Crystal & Symmetry & Functional & Result \\
\hline
Ta2CuAgAl2 & C2/m & HSEsol & density of electronic states g(E) within roughly 0.4 eV on either side of the Fermi level 0.392 states/eV per atom; mixing enthalpy with respect to Imma TaCuAl and Imma TaAgAl 5.068 meV/atom \\
SnGe$_{2}$ & C2/m & SOGGA & density of electronic states g(E) within roughly 0.4 eV on either side of the Fermi level 0.114 states/eV per atom \\